First-principles data

Na2CaP2O7 (P-1)
functional: r2SCAN meta-GGA
highest polar longitudinal optical phonon frequency: 1206 cm⁻¹